Formula	Symmetry	Functional	Remark	Result
In<sub>3</sub>C	Pmma, #51	r²SCAN	-	magnetic moment per atom 0.00 μB per atom
Bi<sub>10</sub>PdCoLa<sub>13</sub>Te<sub>3</sub>	R3, #146	r²SCAN	the magnetic order is undecided	maximum on-site magnetic moment 1.60 μ_B; μ<sub>0M</sub> 0.00 T; absolute DOS spin polarization at E<sub>F</sub> 0.00 %; ferromagnetic stabilization energy relative to the lowest competing magnetic order -3 meV per magnetic atom
CuGa2O4	Imma	r²SCAN+U	-	cell volume per atom 10.3 Å3/atom
Au<sub>2</sub>Mn<sub>2</sub>O<sub>5</sub>	P-1, #2	r²SCAN+U	-	density ρ 8.72 g/cc; energy above the convex hull of competing phases 26 meV per atom
PdTaBO6	P2/c	r²SCAN	-	theoretical smallest direct band-gap energy E<sub>g</sub>,dir 1.53 eV
Re<sub>3</sub>Mo<sub>13</sub>Ti<sub>4</sub>S<sub>32</sub>	R3m, #160	r²SCAN	-	cell volume per atom 18.2 Å3/atom
GaNiSc<sub>2</sub>	Fm-3m, #225	r²SCAN	-	E<sub>f</sub> -0.55 eV/atom
IrSbTe<sub>4</sub>	Pca2<sub>1</sub>, #29	r²SCAN+rVV10	-	magnetic moment per atom 0.00 μB per atom